First-principles data

compound, system, functional, remark, C 1s XPS chemical shift referenced to the C atom bonded to C and 2 F in the free C2F4 molecule [eV]
(101) surface of α-cristobalite SiO2 with a single-silanol density of 4.9 nm⁻², "C atom (in C2F4; bonded to 2 F and C, and to Si of the surface) of reacted C2F4 (turned into C2HF4O (with OH from the slab, on Si)), coverage 0.61 per nm²", PBEsol ΔSCF on r2SCAN+rVV10 geometries, not checked against measurements; other products may be lower, -1.52